DFT results

[DFT-LDA] Ge4TeSe3, freestanding sheet: energy of mixing from GeSe and GeTe as such sheets = 13.41 meV/atom